First-principles data

Within hybrid DFT (HSE06), an O vacancy near the interface of amorphous Al2O3 on amorphous InGaZn4O7 (0.2 Å into the amorphous InGaZn4O7 from interface 2, at a site bonded to 1 Al + 1 In + 1 Zn) (remark: one site in one model; shallow levels aren't counted; a lower structure may be missing) is found to have an equilibrium trap charge state with EF at Ev of a-InGaZn4O7 of 2 e and a stable charge q with the Fermi energy at the amorphous InGaZn4O7 conduction-band edge of 0.00 e.
an O vacancy with added S near the interface of amorphous HfO2 on amorphous InGaZn4O7 (0.6 Å into the amorphous InGaZn4O7 from interface 1) was studied in HISS (remark: one site in one model; shallow levels aren't counted; includes a wider rearrangement of the stack), where its equilibrium trap charge state with EF at Ev of a-InGaZn4O7 equals 4 e and its stable charge q with the Fermi energy at the amorphous InGaZn4O7 conduction-band edge equals 0.00 e.